First-principles data

| crystal | space group | case | functional | remark | ionization energy [eV] |
|---|---|---|---|---|---|
| Cu2SiS3 | Imm2, no. 44 | (010) facet, d_slab = 10.8 Å | DFT-PBEsol | - | 4.68 |
| BaSrZnP2 | Cmc21, no. 36 | (100) facet, d_slab = 4.2 Å | sX-LDA | - | 2.83 |
| GaB2As2Sb | Imm2, no. 44 | (100) facet, d_slab = 3.5 Å | hybrid DFT (HSE06) | - | 5.37 |
| ordered Si0.5Ge0.5 | C2/m, no. 12 | (001) facet, 13.4-Å-thick slab passivated with hydrogen | DFT (LDA) | doubtful: the cell's symmetry or starting geometry may have kept it from a lower structure | 4.78 |
| NiF3 | - | (11-20) film, approximately 10 Å thick, with H on the outermost F sites | HSE03 | - | 7.89 |
| BaIrSbO6 | P312 | (11-20) surface, 5.3 Å film | DFT (r2SCAN) | - | 5.59 |
| Rb2K2BeAs2 | - | (11-20) film, thickness ≈ 8 Å, indices referred to the ordered cell, Zn substituted for the outermost Be | DFT (r2SCAN) | - | 2.83 |
| ordered K2.5Li0.5Sb | R-3m, no. 166 | (10-10) facet, d_slab = 5.1 Å | optB88-vdW | - | 1.32 |
| KSmF4 | Pnma, no. 62 | (001) facet, d_slab = 7.7 Å | r²SCAN+SOC | - | 5.18 |
| Al3PAs2 | I-4m2, no. 119 | (100) facet, d_slab = 4.0 Å | hybrid DFT (HSE06) | - | 6.20 |
| TaOsSb | - | (110) film, thickness ≈ 13 Å, indices referred to the ordered cell, As substituted for the outermost Sb | MGGAC | - | 4.22 |
| Ba2Sr2P2O | I4/mmm, no. 139 | (100) facet, d_slab = 9.6 Å | sX-LDA | - | 2.52 |